Computed values

compound	system	functional	remark	result
gaseous Ru(CO)4(PMe3)	name: tetracarbonyl(trimethylphosphine)ruthenium	r2SCAN-D4//ωB97X-D3(BJ)	not checked against measurements; the ion is at best metastable; a dipole-bound anion wouldn't show in this basis	adiabatic electron affinity 0.20 eV
gaseous MeSO3H	name: methanesulfonic acid	ωB97M-V//ωB97X-D3(BJ)	not checked against measurements	adiabatic electron affinity (anion is a weakly bound complex of fragments) 0.11 eV
gaseous In(allyl)Me	name: (allyl)(methyl)indium	ωB97M-V//ωB97X-D3(BJ)	not checked against measurements; a structure keeps a stray imaginary mode	adiabatic electron affinity 1.60 eV; anion vertical detachment energy 2.18 eV
gaseous dmap	name: 1-dimethylamino-2-propoxyl radical	r2SCAN-D4//ωB97X-D3(BJ)	this method's mean absolute error is over its lab check's limit	adiabatic electron affinity 1.56 eV
gaseous SiHF2Cl	name: chlorodifluorosilane	CCSD(T)//ωB97X-D3(BJ)	the ion is at best metastable	adiabatic electron affinity -0.26 eV
gaseous GeHMe2Cl	name: chlorodimethylgermane	r2SCAN-D4//ωB97X-D3(BJ)	not checked against measurements; the ion is at best metastable; a dipole-bound anion wouldn't show in this basis	adiabatic electron affinity -0.06 eV
gaseous AlH(OMe)2	name: hydridodimethoxoaluminium	B2GP-PLYP-D3(BJ)//ωB97X-D3(BJ)	not checked against measurements; the ion is at best metastable	adiabatic electron affinity -0.06 eV; anion vertical detachment energy 0.95 eV
gaseous Rh(C4H6)	name: (butadiene)rhodium	PBE0-D3(BJ)//ωB97X-D3(BJ)	not checked against measurements; a ground state's spin is unsure	adiabatic electron affinity 0.41 eV; anion vertical detachment energy 0.61 eV
gaseous HfF3(NCMe)	name: (acetonitrile)trifluorohafnium	ωB97M-V//ωB97X-D3(BJ)	not checked against measurements	adiabatic electron affinity 1.19 eV
gaseous Zr(SiH3)(OMe)2	name: dimethoxo(silyl)zirconium	ωB97M-V//ωB97X-D3(BJ)	not checked against measurements; a ground state's spin is unsure	adiabatic electron affinity 0.64 eV
gaseous SbH2Et	name: ethyldihydridoantimony	ωB97M-V//ωB97X-D3(BJ)	not checked against measurements; the ion is at best metastable	adiabatic electron affinity -0.74 eV; anion vertical detachment energy 0.30 eV
gaseous Al2Me6	name: trimethylaluminium dimer	CCSD(T)//ωB97X-D3(BJ)	not checked against measurements	EA_ad (rearranged anion structure) 0.48 eV; vertical detachment energy (VDE) of the structurally rearranged anion 2.71 eV
gaseous B(CH2tBu)Cl2	name: dichloro(neopentyl)borane	ωB97M-V//ωB97X-D3(BJ)	not checked against measurements	adiabatic electron affinity 0.08 eV; anion vertical detachment energy 1.09 eV
gaseous BMe(NH2)	name: amido(methyl)boron	B2GP-PLYP-D3(BJ)//ωB97X-D3(BJ)	not checked against measurements; more diffuse functions might bind the anion more	adiabatic electron affinity -0.07 eV; anion vertical detachment energy 0.12 eV
gaseous TiFCl	name: chlorofluorotitanium	B2GP-PLYP-D3(BJ)//ωB97X-D3(BJ)	not checked against measurements; a ground state's spin is unsure; spin-contaminated	adiabatic electron affinity 1.08 eV; anion vertical detachment energy 1.12 eV
gaseous RhCp(C4H6)	name: (butadiene)(cyclopentadienyl)rhodium	B2GP-PLYP-D3(BJ)//ωB97X-D3(BJ)	not checked against measurements; the ion is at best metastable	adiabatic electron affinity -0.43 eV; anion vertical detachment energy 0.47 eV